Computed values

| Formula | Symmetry | Theory | Theoretical density [g/cc] | Total DOS at the Fermi energy [per eV per atom] |
|---|---|---|---|---|
| CoTiN | P4/nmm | PBEsol | 6.72 | 0.46 |